Simulation summary

[DFT (r2SCAN)] monoclinic HfO2, Ta-for-Hf substitution (TaHf), M_tot = 1 μ_B at q = 0, M_tot = 2 μ_B at q = -1 (remark: such barriers missed their lab check, and real ones can be far lower): classical capture barrier from the configuration-coordinate curves (electron capture at charge 0) = 0.06 eV